DFT results

tetragonal Nb5As4 (space group I4/m)
functional: r2SCAN
plasma frequency: 2.39 eV
v_F,rms: 3.48 ×10⁵ m/s
electrical resistivity times electron MFP: 31.8 ×10⁻¹⁶ Ω m²
lowest free-carrier plasma energy: 2.00 eV
ħω_p (max): 3.02 eV
resistivity × MFP along the best axis: 20.8 ×10⁻¹⁶ Ω m²

orthorhombic Pd6Ti5Zr (space group Cmmm)
functional: r2SCAN
resistivity × MFP, worst axis: 12.0 ×10⁻¹⁶ Ω m²
spin polarisation of the current: 4 %

La5Ga2P (space group Pnma)
functional: r2SCAN
average volume of lanthanum atoms by Bader partitioning: 27.5 Å^3
average volume of gallium atoms by Bader partitioning: 35.4 Å^3
average volume of phosphorus atoms by Bader partitioning: 30.8 Å^3

tetragonal MoBi2O6 (space group P42/mnm)
functional: r2SCAN shifted to the HSE06 gap
long-wavelength index of refraction: 2.92
optical dielectric constant: 8.55
real part of the complex refractive index at 589 nm: 3.95
zero-frequency electronic birefringence Δn(0): 0.541
optical birefringence at 589 nm: 1.166
E_onset (direct absorption, α = 1/μm): 1.81 eV

trigonal Sr10O25P6 (space group P3)
functional: HSE06
theoretical minimum vertical gap between the valence and conduction bands: 4.26 eV
theoretical band-gap energy (incl. SOC): 4.26 eV

monoclinic VTl2F5 (space group C2/c)
functional: r2SCAN+U
volume per atom: 16.9 Å3/atom

tetragonal Pt4La2Si3Sb (space group P-4m2)
functional: r2SCAN
partial DOS of La 5d states at E_F per eV and La atom: 0.75
partial DOS of La 4f states at E_F per eV and La atom: 0.12
partial DOS of Pt 5d states at E_F per eV and Pt atom: 0.31
partial DOS of Si 3p states at E_F per eV and Si atom: 0.42
partial DOS of Sb 5s states at E_F per eV and Sb atom: 0.065
partial DOS of Sb 5p states at E_F per eV and Sb atom: 0.21

CsBaHgF6 (space group Imma)
functional: r2SCAN
E above hull: 29 meV atom⁻¹
E_coh: 3.59 eV/atom
ρ_calc: 5.08 g/cc
energy of formation including the spin-orbit interaction: -2.655 eV/atom